Relaxed structures from a DFT study of the reaction NiCp(NO)* → Ni(Cp)* + NO* on Ni/Si-terminated NiSi(111) precovered with 2.6 H per nm²

They can include metastable forms and reference structures, such as a clean host or a free molecule. Learned potentials proposed many of the starting structures, and made any amorphous part.

A slab (H3Ni42Si48), relaxed in rev-vdW-DF2 with the first 51 atoms held:
93
Lattice="12.2077 0 0 -3.6401 9.4845 0 0 0 25" pbc="T T F"
Si 10.925 0.632 6
Si 5.643 3.794 6
Si 0.36 6.955 6
Ni 10.224 2.833 6.214
Ni 4.942 5.995 6.214
Ni -0.341 9.156 6.214
Si 5.426 0.475 6.349
Si 0.144 3.637 6.349
Si 7.069 6.798 6.349
Si 1.746 1.488 6.425
Si 8.671 4.65 6.425
Si 3.389 7.811 6.425
Ni 3.874 2.291 6.56
Ni -1.409 5.453 6.56
Ni 5.516 8.614 6.56
Si 8.455 1.331 6.774
Si 3.172 4.492 6.774
Si -2.11 7.654 6.774
Ni 6.365 2.25 7.511
Ni 1.083 5.412 7.511
Ni 8.008 8.573 7.511
Ni -0.119 1.743 7.78
Ni 6.806 4.905 7.78
Ni 1.523 8.066 7.78
Si 9.998 2.662 8.517
Si 4.716 5.824 8.517
Si -0.567 8.985 8.517
Ni 2.372 1.702 8.731
Ni 9.297 4.863 8.731
Ni 4.015 8.025 8.731
Si 6.102 0.357 8.942
Si 4.499 2.505 8.866
Si 0.82 3.518 8.942
Si -0.783 5.667 8.866
Si 7.745 6.68 8.942
Si 6.142 8.828 8.866
Ni 8.229 1.16 9.077
Ni 2.947 4.321 9.077
Ni -2.336 7.483 9.077
Si 0.603 0.2 9.291
Si 7.528 3.361 9.291
Si 2.246 6.522 9.291
Ni 10.721 1.119 10.028
Ni 5.438 4.28 10.028
Ni 0.156 7.441 10.028
Ni 4.236 0.612 10.296
Ni -1.046 3.773 10.296
Ni 5.879 6.934 10.296
Si 2.147 1.531 11.033
Si 9.072 4.692 11.033
Si 3.789 7.854 11.033
Ni 6.706 0.572 11.248
Ni 1.432 3.734 11.245
Ni 8.358 6.877 11.238
Si 8.852 1.346 11.437
Si 3.578 4.515 11.414
Si -1.707 7.675 11.424
Si 5.168 2.381 11.476
Ni 7.309 3.158 11.547
Si -0.118 5.547 11.461
Si 6.805 8.695 11.47
Ni 0.392 0.012 11.579
Ni 2.02 6.334 11.578
Si -0.299 2.224 11.745
Si 6.59 5.378 11.803
Si 1.338 8.547 11.76
Ni 4.474 6.311 12.554
Ni -0.777 9.46 12.578
Ni 9.734 3.097 12.671
Ni 3.281 2.624 12.835
Ni -2.005 5.768 12.832
Ni 4.919 8.965 12.863
Si 1.242 3.438 13.646
Si 8.188 6.58 13.634
Si 6.523 0.293 13.658
Ni 5.754 2.551 13.687
Ni 0.437 5.661 13.678
Ni 7.416 8.825 13.673
Si 7.824 3.479 13.842
Ni -0.441 1.817 13.896
Si 2.563 6.346 13.938
Ni 1.157 8.161 13.921
Si 0.977 0.024 13.957
Si 4.183 4.383 14.021
Ni 6.332 5.128 14.015
Si -1.042 7.527 13.997
Si 9.582 1.149 14.111
Si 5.825 7.322 14.223
Si 4.16 0.959 14.268
Si -1.132 4.087 14.283
H 9.007 1.387 15.483
H 3.763 0.962 15.72
H -1.508 4.104 15.74
